Calculated properties

When a free-standing (01-11) film of 6 cation layers cut from hexagonal (P-3m1) La2O3 (indexed on a 3.9 × 3.9 × 6.1 Å cell, at +2% biaxial strain, bare) is calculated with r²SCAN+rVV10 (remark: the same calculation in HSE06 missed its lab check; the k-mesh can miss a band edge), the ionisation energy (from the bulk band edge, mean of both faces) is 5.12 eV.
We ran r²SCAN on a H–H defect pair (H_i–H_i) in o-HfO2 [Pca2_1] (charge -2, C1 symmetry, atom: the defect's H with the shorter distance to its nearest Hf, with 3 Hf, 4 O and 1 H as neighbours) and found that its on-site force constant (stiffest axis, with all other atoms held) is 10.5 eV/Å², its on-site force constant (middle axis, with all other atoms held) is 6.16 eV/Å², its on-site force constant (softest axis, with all other atoms held) is 3.13 eV/Å² and its harmonic zero-point energy with H less that with D is 70 meV.
We ran rev-vdW-DF2//r²SCAN+rVV10 on the ligand transfer Cl* + Hhfac → hfac* + HCl, which hands hfac to a top Ga atom (originally bonded to 3 N and 2 Cl) on GaN (0001) slab carrying 0.75 Cl per top Ga (1.05 nm² surface cell) (remark: not checked against measurements; other bonds change too; the polar slab has an unscreened field) and found that its reaction energy (from the separated reactants to the separated products) is 0.75 eV and its reaction energy (from the separated reactants to the adsorbed products, before desorption) is 0.90 eV.
We ran LAK on r²SCAN geometries on a Ga atom (bonded to 4 O at 1.81 to 1.90 Å) in amorphous In-Ga-Zn-O (In:Ga:Zn = 2:3:1) (no defects, quench #7) (remark: such values missed their lab check; a learned potential made the glass) and found that its quadrupole coupling C_Q of ⁷¹Ga is -20.8 MHz.
We ran LDA on 1L Ga2S2Se (α-In2Se3 prototype, bottom→top S-Ga-S-Ga-Se) (relative to the polar form with its fourfold metal at the bottom, polarity-reversed form, own relaxed lattice) (remark: not checked against measurements) and found that its energy relative to the polar form is 31.04 meV per 5-atom cell.
When the reaction CH3C(CH2)C(CH3)CH3* → dmbd* + H* on Al/Ru-terminated RuAl(110) (dmbd: 2,3-dimethylbutadiene) is calculated with rev-vdW-DF2 (remark: not checked against measurements), the reaction energy (each species adsorbed separately) is -0.49 eV.
We ran r²SCAN on a Ga atom (bonded to 4 O; 2.87 Å from the defect) at an O vacancy holding one H (charge -1; as H on metal; the missing O was bonded to 3 Ga; nearest metals Ga at 1.6 Å, Ga at 1.7 Å, Ga at 2.2 Å, Ga at 3.2 Å and Ga at 3.3 Å) in amorphous gallium-zinc oxide (5:1 Ga:Zn) (remark: not checked against measurements; a learned potential made the glass; metals trap two of the electrons; without the cell's charged background, about 0.2 eV higher per unit of positive charge; with the core hole its sign may differ) and found that its initial-state Ga 1s binding-energy shift (relative to its element's mean in the defect-free film) is 0.09 eV and its initial-state Ga 1s binding-energy shift (relative to the same atom without the defect) is 0.05 eV.
We ran rev-vdW-DF2 on Sb_Se point defect in suspended monolayer GaSe and found that its most stable charge with Fermi level in mid gap is -1 e.
When a Ga atom (bonded to 5 O; 3.60 Å from the defect) at an O vacancy holding two H (charge +2; as one H on metal and a hydroxyl; the missing O was bonded to 2 In and 2 Ga; nearest metals Ga at 1.8 Å, Ga at 1.9 Å, In at 2.7 Å, In at 3.2 Å and Ga at 3.5 Å) in amorphous indium-gallium oxide (2:1 In:Ga) is calculated with LAK on r²SCAN geometries (remark: such values missed their lab check; a learned potential made the glass; includes a lasting rearrangement of the glass), the quadrupole coupling C_Q of ⁷¹Ga is -19.7 MHz.
We ran LAK on r²SCAN geometries on a Zn atom (bonded to 4 O at 1.87 to 2.11 Å) in amorphous In-Zn oxide (In:Zn = 1:1) (defect-free, quenched sample 5) (remark: such values missed their lab check; a learned potential made the glass) and found that its quadrupole coupling C_Q of ⁶⁷Zn is 31.6 MHz.
We ran HSE06 ΔSCF on r²SCAN+rVV10 geometries on an N atom (in CH5GaN; bonded to 2 H and Ga; accepting an H bond from O) of the adsorbed product of the step O-GaMe2* + NH3 → O-GaMe(NH2)* + CH4 (earlier: GaMe3 binds at O-H and loses Me as CH4) on α-cristobalite SiO2(101) with 4.9 single silanols per nm² (coverage 0.61 per nm²) (remark: its lab check passed, but had no case like this; the product may have lower forms) and found that its core-level N 1s binding energy (from the vacuum level of the adsorbate-free surface, calibrated to one measured line) is 404.49 eV.
When dissociation of adsorbed SiBr3CH3 into SiBr2CH3* and Br* on Si-terminated Mo5Si3(110) is calculated with rev-vdW-DF2 (remark: DFT didn't follow the whole path), the Si-Br distance in the transition state (breaking bond) is 2.62 Å, the magnitude of the transition state's imaginary frequency (rigid slab) is 54 cm-1, the net Bader charge on the adsorbate in the transition state is -0.27 e and the zero-point correction to the forward barrier is -0.03 eV.
We ran r²SCAN on HSE06 geometries on Sb on the Ga site (Sb_Ga) in beta-Ga2O3 [C2/m] (charge +1, spin 1/2, on the Ga site with 6 O at a mean 2.00 Å, about Cs symmetry, nucleus: O with 3 Ga at 1.89 to 2.15 Å and 1 Sb at 2.09 Å, 2.09 Å from the atom with the most spin) (remark: this charge is never the stable one; in a test radical the isotropic part was over 25% off the all-electron value) and found that its isotropic ¹⁷O hyperfine coupling a is -84.1 MHz and its axial ¹⁷O hyperfine coupling b (A∥ = a + 2b) is -12.1 MHz.
When Cu diffusion in the Al bulk is calculated with PBEsol (remark: the same calculation in r2SCAN missed its lab check), the energy of the substitutional Cu above the most stable state of Cu there is 0.00 eV and the energy of the pair of substitutional Cu and a vacancy on Al sites above the most stable state of Cu there is 0.75 eV.
We ran r²SCAN on a vacancy of As in cubic BAs [F-43m] (charge +1) (remark: such values missed their lab check; metastable, as the same atoms form a lower defect; the neighbour's shift is probably too high; one k-point can split like atoms by about 0.3 eV) and found that its initial-state As 3d binding-energy shift from the perfect crystal (mean over 12 atoms 3.4 Å from the defect's centre) is 0.38 eV.
We ran ωB97X-D3(BJ) on an intermediate of the gas-phase reaction Ru(C2H5)Cp(CO)2 + Si(NH2)4 → Ru(C2H5)(NH2)(CO)2 + Si(NH2)3(cyclo[CHCHCHCHCH]) (singlet, with both the old and the new bonds; second reactant: a molecular model of an amino group; surface modeled: silicon nitride) and found that its Ru-C distance (bond that the reaction breaks) is 2.50 Å, its Ru-C Mayer bond order (bond that the reaction breaks) is 0.60, its Si-N distance (bond that the reaction breaks) is 1.95 Å, its Si-N Mayer bond order (bond that the reaction breaks) is 0.77, its Ru-N distance (bond that the reaction forms) is 2.10 Å and its Ru-N Mayer bond order (bond that the reaction forms) is 0.51.